DFT results

r2SCAN+SOC predicts that the (100) face of Ru2YbGe2 (space group I4/mmm) (thickness t = 8.4 Å) has a work function Φ of 4.34 eV. HSE06 gives the (001) surface of LaCuIn2 (space group Cmcm) (10.9 Å film) a work function Φ of 4.07 eV. LDA gives a film with its surfaces parallel to the (101) planes of Al3Nb5 (thickness ≈ 11 Å, Ta substituted for the outermost Nb) a work function Φ of 4.29 eV. PBEsol gives the (100) face of AlPd2LaMg (space group P4/nmm) (thickness t = 8.5 Å) a work function Φ of 3.66 eV. PBEsol gives a film with its surfaces parallel to the (110) planes of Pd2Cr3 (thickness ≈ 8 Å, Fe substituted for the outermost Cr) (remark: doubtful) a work function Φ of 4.87 eV. optB88-vdW predicts that the (001) face of Ni2PdB (space group Cmcm) (thickness t = 6.6 Å) has a work function Φ of 4.10 eV. r2SCAN+SOC gives the (11-20) face of Zr4C3P (space group R-3m) (thickness t = 8.4 Å) a work function Φ of 3.69 eV. BEEF-vdW gives the (010) face of MoNb2HfC4 (space group C2/m) (thickness t = 7.9 Å) a work function Φ of 4.03 eV. r²SCAN predicts that a film with its surfaces parallel to the (001) planes of InAg5Au6 (t_film ≈ 12 Å, surface ∥ parent {110}_tet, Pd replacing the outermost Au) has a work function Φ of 4.44 eV. PBEsol predicts that the (001) face of WTi4 (space group P2_1/m) (thickness t = 13.8 Å) has a work function Φ of 3.45 eV. r²SCAN gives the (101) face of Nb3B2 (space group P4/mbm) (thickness t = 7.2 Å) a work function Φ of 3.68 eV. In experiments on Nb3B2 (P4/mbm), the work function is 3.37 eV (298 K). PBEsol+SOC gives the (001) face of Ni4Co (space group I4/m) (thickness t = 3.5 Å) a work function Φ of 5.03 eV. r²SCAN predicts that the (100) surface of Sc3Zn7Ga2 (space group C2/m) (8.5 Å film) has a work function Φ of 3.76 eV. LDA predicts that the (101) surface of Ti4RhPd (space group P4/mmm) (11.6 Å film) has a work function Φ of 3.02 eV. HISS predicts that the (010) face of InLa2Ge (space group Amm2) (thickness t = 13.9 Å) has a work function Φ of 3.19 eV. LDA predicts that the (010) face of NbZr3HfN5 (space group Imm2) (thickness t = 9.0 Å) has a work function Φ of 2.78 eV. r²SCAN predicts that the (100) face of AlAg2BaSe4 (space group I222) (thickness t = 10.4 Å) (remark: doubtful: a label or description may not fit the structure that was computed) has a work function Φ of 5.73 eV. HISS predicts that the (100) face of AlTi8Sb2 (space group C2/m) (thickness t = 13.3 Å) has a work function Φ of 3.96 eV. vdW-DF gives the (11-20) face of NbZr3C2N2 (space group R-3m) (thickness t = 8.1 Å) a work function Φ of 2.67 eV. HISS gives the (001) surface of NpN (space group Fm-3m) (4.8 Å film) (remark: doubtful: this k-mesh is coarse for a metal) a work function Φ of 2.26 eV. r²SCAN predicts that the (11-20) face of ZrScPSe (space group R3m) (thickness t = 5.5 Å) has a work function Φ of 3.58 eV. PBEsol gives the (11-20) surface of In2AlN3 (space group P-3m1) (7.9 Å film) a work function Φ of 4.48 eV. PBEsol predicts that the (010) face of AgSbSe (space group Pnma) (thickness t = 8.6 Å) has a work function Φ of 4.85 eV. HSE06 predicts that the (10-10) surface of V3W3Ge2 (space group R32) (3.9 Å film) has a work function Φ of 4.30 eV.